Calculated properties

Au2 Sb1 Tl1 (space group Pmc21) was studied in r²SCAN, where its net magnetic moment equals 0.00 μB/atom.
Within optB86b-vdW, Au1 La1 O1 Pb1 (space group P4/nmm) is found to have a net magnetic moment of 0.00 μB/atom.
Within r2SCAN+rVV10, Lu4 O12 Zr3 (space group P-1) is found to have a net magnetic moment of 0.00 μB/atom.
InTh3N5 (space group P4/ncc) was studied in r2SCANh, where its net magnetic moment equals 0.00 μB/atom.